* amorphous In-Ga oxide (In:Ga = 1:5), In atom (bonded to 6 O; 3.65 Å from the defect) at interstitial H (charge -1; as a hydroxyl; nearest metals Ga at 2.3 Å, Ga at 2.8 Å, Ga at 2.8 Å, Ga at 2.8 Å and Ga at 3.2 Å): HSE06 on r²SCAN geometries (remark: such values missed their lab check, which had only other elements; a learned potential made the glass; the structure isn't a minimum in HSE06; metals trap two of the electrons, and in HSE06 such forms are almost never as stable as charge +1) nuclear quadrupole interaction constant C_Q(¹¹⁵In) 162 MHz
* indium gallium oxide (amorphous, 2 In per 1 Ga), In atom (bonded to 5 O and 1 H; to 6 O without the defect; 2.09 Å from the defect) at an O vacancy holding one H (charge +1; as H on metal; the missing O was bonded to 2 In and 1 Ga; nearest metals Ga at 1.9 Å, In at 2.3 Å, In at 2.6 Å, In at 3.2 Å and In at 3.4 Å): DFT-r2SCAN (remark: such values missed their lab check, which had only other elements; a learned potential made the glass) nuclear quadrupole interaction constant C_Q(¹¹⁵In) 211 MHz, quadrupolar asymmetry parameter η_Q 0.77